Simulation summary

Task: estimate the RPBE ΔSCF on r2SCAN+rVV10 geometries result for a surface Ru atom (bonded to 6 Al and 4 Ru, and to N of the adsorbate; 0.1 Å above the adsorbate-free surface's top heavy atom) beside intact adsorbed pyridine on bare, unpassivated (110) RuAl (coverage 1.00 per nm²) (remark: its lab check passed, but had no case like this).
Answer: Ru 3d5/2 core-level shift with respect to the substrate line 0.20 eV